{"compound": "FeNpBr6", "space_group": "P-31m", "method": "r²SCAN+U+rVV10", "electron mass parallel to the c-axis [mₑ]": 7.2}
{"compound": "FrCmSe2", "space_group": "R-3m", "method": "r²SCAN+rVV10", "average Bader volume per Fr atom [Å^3]": 41.1, "average QTAIM atomic volume of Cm [Å^3]": 21.0, "average Bader volume per Se atom [Å^3]": 37.2}
{"compound": "Mn2Pt5Sn", "space_group": "Pbam", "method": "r2SCAN", "electronic density of states N(EF) with SO coupling [per eV per atom]": 0.18}
{"compound": "Y2Cu7Zn3", "space_group": "P2/m", "method": "r2SCAN", "average QTAIM charge of Y [e]": 1.71, "average QTAIM charge of Cu [e]": -0.42, "average QTAIM charge of Zn [e]": -0.17}